Calculated properties

With r2SCAN+D4, we obtain for C6H14N2Te10 in P-1, No. 2 a mean electron mass of 0.51 electron masses.
With DFT-r2SCAN, we obtain for Ag5Pd3Al in Imm2 a longest distance from Al to its first shell of neighbours of 2.926 Å.
With rev-vdW-DF2, we obtain for Hf4MoN6Nb in Amm2, No. 38 a density of states within about 0.4 eV of the Fermi level of 0.323 states/eV per atom.
Calculations on Al2AsBa4Ge2P in Pm, No. 6 with LAK yield an onset of strong absorption (10 per μm) of 0.887 eV and an extinction coefficient at 193 nm of 1.730.
Calculations on S4V2Zr in Cm, No. 8 with DFT (LDA) yield a calculated band gap of 0.00 eV.
Experimentally, OZn (P63mc) has a band gap of 3.2 eV (bulk). With DFT (LDA), we obtain for wurtzite OZn a calculated smallest direct gap of 0.741 eV.
With DFT-PBEsol, we obtain for WMo2CrC4 in Amm2 a density of states within about 0.4 eV of the Fermi level of 0.260 states/eV per atom.
Calculations on ordered Rb0.5Li1.5S in C2/m, No. 12 ((100) biaxial strain, ε = +0.75%) with DFT (LDA) yield a volume of 19.3 Å³ per atom.